Crystal  System  Functional  Remark  Result
MoSi₂(101̄1) surface reaction CHCHCHC* → CCHCHC* + H* (hexagonal crystal structure, Si-terminated slab)  -  r2SCAN+rVV10//rev-vdW-DF2  not checked against measurements  ΔE_rxn (species adsorbed separately) 0.11 eV
reaction Ni(CH3CH(CH2)CH3)(tmeda)Cl* → Ni(tmeda)Cl* + CH3CH(CH2)CH3* on Al-terminated NiAl(100)  tmeda: tetramethylethylenediamine  r2SCAN+rVV10//rev-vdW-DF2  this method puts whole depositions too far uphill  ΔE_rxn (species adsorbed separately) -3.36 eV
(0001) face of β-Si₃N₄ bearing 6.0 NH₂ and 6.0 NH per 100 Å²  reaction N-H* + N-AlMe(OiPr)* → (N)2Al(OiPr)* + CH4 (later ligand exchange; following N-H* + AlMe2(OiPr) → N-AlMe(OiPr)* + CH4; the grafted Al is bonded to one N and two NH2 of the surface), 1.50 nm² cell  r2SCAN+rVV10  not checked against measurements  best-site reaction energy to the separated products -0.47 eV
HCOOH* dissociation to HCOO* + H* on CO/Rh(211) with 9.4 CO species/nm²  1.07 nm² cell  rev-vdW-DF2  not checked against measurements  ΔE_rxn (species adsorbed separately) 0.24 eV
reaction Al(CH3CH(CH2)CH3)(Cp)* → Al(CH3CH(CH2)CH3)* + (Cp)* on Al/Cu-terminated θ-CuAl2(101)  -  r2SCAN+rVV10//rev-vdW-DF2  this method puts whole depositions too far uphill  ΔE_rxn (species adsorbed separately) -0.21 eV
α-cristobalite SiO2(101) with 4.9 single silanols per nm²  etch step (*NH)SiF(CH3)2 + HCl(g) → *NH2 + SiClF(CH3)2(g) (HCl breaking the last Si-N back bond), 1.63 nm² cell  r2SCAN+rVV10  not checked against measurements  reaction energy from separated reactants to separated products -0.09 eV; energy change on forming the adsorbed products from the separated reactants -0.58 eV; desorption energy E_des of the volatile product 0.49 eV
reaction Al(C2H5)(MeCp)* → Al(MeCp)* + C2H5* on Al-terminated D023-ZrAl3(110)  -  rev-vdW-DF2  this method puts whole depositions too far uphill  ΔE_rxn (species adsorbed separately) -0.11 eV
reaction of adsorbed Ni(tmeda)Cl₂ with adsorbed AlH₂ to give adsorbed Ni(tmeda)Cl and adsorbed AlH₂Cl on Al-terminated Ni₂Al₃(101̄1)  tmeda: tetramethylethylenediamine  rev-vdW-DF2  this method puts whole depositions too far uphill  ΔE_rxn (species adsorbed separately) -0.49 eV
Ge(001)-(2×1):H surface, apart from the reacting sites  reaction SnCl2(g) → SnCl2* (addition to dangling bonds; the Sn atom bridges the two sites) at the two atoms of one dimer (bare Ge and bare Ge), 2.56 nm² cell  RPBE//r2SCAN+rVV10  not checked against measurements  reaction energy with the separated reactants as the zero of energy, to the product -0.33 eV
non-crystalline GeS₂  reaction S-S + HBr → S-Br + H-S of one molecule with one S-S bond, at one 2.06 Å bond picked for a low product, with the attacked S bonded to 1 S and 1 Ge, and the leaving S to 1 S and 1 Ge at an angle of 114° to the bond  r2SCAN+rVV10  this method missed its lab check on reaction energies; a learned potential made the glass  ΔrE relative to the infinitely separated molecule and glass, negative if exoergic -0.63 eV
methyl-terminated OSG (SiCOH) with Me/Si ≈ 0.33 (Si₃₀C₁₀O₅₅H₃₀ cell)  reaction Si-O + CH3OH → Si-OCH3 + H-O of one molecule with one Si-O bond, at one 1.62 Å bond picked for a low transition state, with the attacked Si bonded to 4 O, and the leaving O to 2 Si at an angle of 122° to the bond  rev-vdW-DF2 on r2SCAN+rVV10 geometries  the same calculation in r2SCAN+rVV10 missed its lab check on reaction energies; the glass is a bond-switching model  ΔrE relative to the infinitely separated molecule and glass, negative if exoergic -0.20 eV
amorphous SnO2  reaction Sn-O + NH3 → Sn-NH2 + H-O of one molecule with one Sn-O bond, at one 2.04 Å bond picked for a low product, with the attacked Sn bonded to 6 O, and the leaving O to 2 Sn at an angle of 141° to the bond  r2SCAN on r2SCAN+rVV10 geometries  the same calculation in r2SCAN+rVV10 missed its lab check on reaction energies; a learned potential made the glass; other bonds change too; the search is unsure in glasses with a metal  ΔrE relative to the infinitely separated molecule and glass, negative if exoergic -0.60 eV